DFT results

Q: What does TASK give for a two-dimensional crystal of rhombohedral uranyl fluoride (R-3m) (3-layer-thick film)?
A: The electron affinity is 6.27 eV.

Task: estimate the LDA result for the (110) facet of monoclinic MgSbSe2Br (C2/m) (film 11.3 angstroms in thickness).
Answer: electron affinity 4.43 eV

Task: estimate the GGA-PBEsol result for the (010) facet of monoclinic InGa4P4As (Cm) (film 7.9 angstroms in thickness).
Answer: electron affinity 4.15 eV

Q: What does GGA-PBEsol give for the (100) facet of monoclinic TlInSe (C2/m) (film 5.4 angstroms in thickness)?
A: The electron affinity is 3.62 eV.

Q: What does GGA-PBEsol give for the (100) facet of triclinic ScSeS (P-1) (film 7.4 angstroms in thickness)?
A: The electron affinity is 4.19 eV.

Task: estimate the BEEF-vdW result for a two-dimensional crystal of triclinic ZnBi2F12 (P-1) (2-layer-thick film).
Answer: electron affinity 8.40 eV

Q: What does r2SCAN+rVV10 give for the (11-20) surface of CoOsF6 (R-3) (7.8 Å film)?
A: The electron affinity is 6.14 eV.

Q: What does MS1 give for a two-dimensional crystal of orthorhombic WMoTe4 (Cmm2) (2-layer-thick film)?
A: The electron affinity is 3.79 eV.

Q: What does r²SCAN give for the (110) surface of half-Heusler ZrNiGe (F-43m) (8.2 Å film)?
A: The electron affinity is 3.72 eV.

Task: estimate the LDA result for the (11-20) surface of MgCuP (P63mc) (9.9 Å film) (remark: doubtful: the cells may differ in a second way, such as a distortion that only some of them made, so their differences needn't come from the stated change).
Answer: electron affinity 3.68 eV

Task: estimate the HISS result for the (010) facet of orthorhombic scandium(III) telluride (Immm) (film 17.3 angstroms in thickness).
Answer: electron affinity 4.22 eV

Task: estimate the r2SCAN+D3(BJ)-ATM result for the (11-20) facet of hexagonal CaHgO2 (P63/mmc) (film 3.6 angstroms in thickness).
Answer: electron affinity 2.36 eV

Task: estimate the HSE result for the (100) facet of orthorhombic bismuth phosphate (Cmcm) (film 10.5 angstroms in thickness).
Answer: electron affinity 3.59 eV

Q: What does HSE06+D3(BJ) give for a sheet of Hf3Ti2S4Se6 (Cm) (2 layers)?
A: The electron affinity is 5.19 eV.

Task: estimate the r²SCAN result for the (010) facet of monoclinic CaYCuTe3 (P21/m) (film 8.4 angstroms in thickness).
Answer: electron affinity 3.34 eV

Q: What does BEEF-vdW give for a film, in (100) orientation, of TlHBr2 (ca. 7 Å thick, in the ordered crystal's own setting, outermost Br sites occupied by Cl)?
A: The electron affinity is 3.33 eV.